[GAM] monoclinic Ni2 Rh4 Ta1 W1 [C2, No. 5] (remark: doubtful: it includes the strain energy of another functional's geometry): energy relative to the Amm2 order = 1.209 meV/atom
[OFR2] orthorhombic Cd2 Hg1 Se4 Zn1 [Imm2, No. 44] (remark: doubtful: it includes the strain energy of another functional's geometry): energy relative to the Amm2 order = -1.917 meV/atom
[HSE06 hybrid DFT] CaMgZn2Se4 [Pm]: energy relative to the Amm2 order = -3.943 meV/atom
[MS1] orthorhombic Ge1 Si5 Sn2 [Ima2, No. 46] (remark: doubtful: it includes the strain energy of another functional's geometry): energy relative to the Amm2 order = 8.174 meV/atom
[HSE06 hybrid DFT] InGa2BP4 [Pm]: energy relative to the Amm2 order = -23.45 meV/atom